Computed values

Q: What does r2SCAN give for the (10-17) surface of Y2N (space group R-3m)?
A: The E_surf is 1.13 J/m^2.